Simulation summary

diamond cubic Si [Fd-3m, cubic], interstitial C atom neighboring Te on a lattice site, charge +2, C1 symmetry, local vibrational mode: the 3rd highest of 5, mostly of atoms other than the defect's C | PBEsol at r2SCAN's lattice | vibrational wavenumber in the harmonic approximation using a cell with 64 sites and a single k point: 546 cm^-1